First-principles data

When Cu2BeSiTe4 (I-4) (temperature: 600, bands: hse06, carriers: holes, doping: 19) is calculated with AMSET without the carriers' screening of phonons (r²SCAN's bands fitted to HSE06's, with spin-orbit coupling), the Seebeck coefficient with 10¹⁹ holes per cm³ at 600 K by AMSET is 342 μV/K, the peak power factor with holes at 600 K by AMSET is 35.4 μW/(cm K²), the peak power factor with holes at 600 K by AMSET along the best axis is 36.0 μW/(cm K²), the ratio of the best axis's peak power factor with holes at 600 K by AMSET to the worst axis's at that doping is 1.1 and the peak figure of merit with holes at 600 K for an assumed lattice is 1.11.
When LiGe3SbTe5 (R3m) is calculated with AMSET without the carriers' screening of phonons (r²SCAN's bands fitted to HSE06's, with spin-orbit coupling), the Seebeck coefficient with 10¹⁹ holes per cm³ at 600 K by AMSET is 323 μV/K, the rate at which polar phonons scatter holes in the pure crystal at 600 K is 84.6 per ps, the share of polar phonons in the pure crystal's scattering of holes at 600 K is 82 % and the conductivity with 10¹⁹ holes per cm³ at 600 K by AMSET is 66 S/cm.
When BaSiP2 (C2/c) (temperature: 600, bands: hse06, carriers: holes, doping: 19) is calculated with AMSET (r²SCAN's bands fitted to HSE06's, with spin-orbit coupling), the Seebeck coefficient with 10¹⁹ holes per cm³ at 600 K by AMSET is 566 μV/K, the peak power factor with holes at 600 K by AMSET is 38.4 μW/(cm K²), the peak power factor with holes at 600 K by AMSET along the best axis is 51.6 μW/(cm K²), the ratio of the best axis's peak power factor with holes at 600 K by AMSET to the worst axis's at that doping is 3.5 and the peak figure of merit with holes at 600 K for an assumed lattice is 1.14.
We ran AMSET without the carriers' screening of phonons (r²SCAN's bands fitted to HSE06's, with spin-orbit coupling) on LuZnGaO4 (P2/m) (temperature: 600, bands: hse06, carriers: holes, doping: 19) and found that its Seebeck coefficient with 10¹⁹ holes per cm³ at 600 K by AMSET is 558 μV/K, its peak power factor with holes at 600 K by AMSET is 2.7 μW/(cm K²), its peak power factor with holes at 600 K by AMSET along the best axis is 4.1 μW/(cm K²), its ratio of the best axis's peak power factor with holes at 600 K by AMSET to the worst axis's at that doping is 2.3 and its peak figure of merit with holes at 600 K for an assumed lattice is 0.15.
When BaSi2-type barium digermanide (temperature: 600, bands: hse06, carriers: holes, doping: 19) is calculated with AMSET without the carriers' screening of phonons (r²SCAN's bands fitted to HSE06's, with spin-orbit coupling), the Seebeck coefficient with 10¹⁹ holes per cm³ at 600 K by AMSET is 338 μV/K, the peak power factor with holes at 600 K by AMSET is 5.9 μW/(cm K²), the peak power factor with holes at 600 K by AMSET along the best axis is 10.8 μW/(cm K²), the ratio of the best axis's peak power factor with holes at 600 K by AMSET to the worst axis's at that doping is 3.7 and the peak figure of merit with holes at 600 K for an assumed lattice is 0.31.
When InTe (P63/mmc) is calculated with AMSET without the carriers' screening of phonons (r²SCAN's bands fitted to HSE06's, with spin-orbit coupling), the Seebeck coefficient with 10¹⁹ holes per cm³ at 600 K by AMSET is 269 μV/K, the rate at which polar phonons scatter holes in the pure crystal at 600 K is 71.0 per ps and the share of polar phonons in the pure crystal's scattering of holes at 600 K is 88 %.
When RaTa8O14 (Pbam) (temperature: 600, bands: hse06, carriers: holes, doping: 19) is calculated with AMSET without the carriers' screening of phonons (r²SCAN's bands fitted to HSE06's, without spin-orbit coupling), the Seebeck coefficient with 10¹⁹ holes per cm³ at 600 K by AMSET is 566 μV/K, the peak power factor with holes at 600 K by AMSET is 2.6 μW/(cm K²), the peak power factor with holes at 600 K by AMSET along the best axis is 3.6 μW/(cm K²), the ratio of the best axis's peak power factor with holes at 600 K by AMSET to the worst axis's at that doping is 3.2 and the peak figure of merit with holes at 600 K for an assumed lattice is 0.15.
When Sr5As2P6 (C2/m) (temperature: 600, bands: hse06, carriers: holes, doping: 19) is calculated with AMSET without the carriers' screening of phonons (r²SCAN's bands fitted to HSE06's, with spin-orbit coupling), the Seebeck coefficient with 10¹⁹ holes per cm³ at 600 K by AMSET is 452 μV/K, the peak power factor with holes at 600 K by AMSET is 5.9 μW/(cm K²), the peak power factor with holes at 600 K by AMSET along the best axis is 7.8 μW/(cm K²), the ratio of the best axis's peak power factor with holes at 600 K by AMSET to the worst axis's at that doping is 1.5 and the peak figure of merit with holes at 600 K for an assumed lattice is 0.29.
When sulvanite-type copper niobium selenide (temperature: 600, bands: hse06, carriers: holes, doping: 19) is calculated with AMSET without the carriers' screening of phonons (r²SCAN's bands fitted to HSE06's, with spin-orbit coupling), the Seebeck coefficient with 10¹⁹ holes per cm³ at 600 K by AMSET is 438 μV/K, the peak power factor with holes at 600 K by AMSET is 31.8 μW/(cm K²), the peak power factor with holes at 600 K by AMSET along the best axis is 31.8 μW/(cm K²), the ratio of the best axis's peak power factor with holes at 600 K by AMSET to the worst axis's at that doping is 1.0 and the peak figure of merit with holes at 600 K for an assumed lattice is 1.15.
When CuAl5Te8 (P-42m) is calculated with AMSET without the carriers' screening of phonons (r²SCAN's bands fitted to HSE06's, with spin-orbit coupling), the Seebeck coefficient with 10¹⁹ holes per cm³ at 600 K by AMSET is 529 μV/K, the rate at which polar phonons scatter holes in the pure crystal at 600 K is 127.5 per ps, the share of polar phonons in the pure crystal's scattering of holes at 600 K is 80 % and the conductivity with 10¹⁹ holes per cm³ at 600 K by AMSET is 16 S/cm.
We ran AMSET without the carriers' screening of phonons (r²SCAN's bands fitted to HSE06's, with spin-orbit coupling) on 1T-tin diselenide and found that its Seebeck coefficient with 10¹⁹ holes per cm³ at 600 K by AMSET is 468 μV/K, its rate at which polar phonons scatter holes in the pure crystal at 600 K is 162.7 per ps, its share of polar phonons in the pure crystal's scattering of holes at 600 K is 84 % and its conductivity with 10¹⁹ holes per cm³ at 600 K by AMSET is 18 S/cm.
When IrTe6I3 (R-3c) is calculated with AMSET without the carriers' screening of phonons (r²SCAN's bands fitted to HSE06's, with spin-orbit coupling), the Seebeck coefficient with 10¹⁹ holes per cm³ at 600 K by AMSET is 439 μV/K, the rate at which polar phonons scatter holes in the pure crystal at 600 K is 168.1 per ps, the share of polar phonons in the pure crystal's scattering of holes at 600 K is 82 % and the conductivity with 10¹⁹ holes per cm³ at 600 K by AMSET is 20 S/cm.
We ran AMSET without the carriers' screening of phonons (r²SCAN's bands fitted to HSE06's, without spin-orbit coupling) on zinc-blende beryllium polonide (F-43m) (temperature: 600, bands: hse06, carriers: holes, doping: 19) and found that its Seebeck coefficient with 10¹⁹ holes per cm³ at 600 K by AMSET is 421 μV/K, its peak power factor with holes at 600 K by AMSET is 49.8 μW/(cm K²), its peak power factor with holes at 600 K by AMSET along the best axis is 49.8 μW/(cm K²), its ratio of the best axis's peak power factor with holes at 600 K by AMSET to the worst axis's at that doping is 1.0 and its peak figure of merit with holes at 600 K for an assumed lattice is 1.39.